With r2SCAN-D4//PBE0-D3(BJ), we obtain for the gas-phase reaction RhF6 → RhF4 + F2 (remark: not checked against measurements) a ΔH_298K of reaction of 296.3 kJ mol⁻¹.